aluminum (Fm-3m), palladium atoms randomly occupying aluminum lattice sites, defect-to-lattice-site ratio 2.9:100 | DFT (PBEsol) | shortest Pd–Pd distance 3.00 angstrom | minimum Pd–Al nearest-neighbor distance 2.69 angstrom | shortest Al–Al distance 2.71 angstrom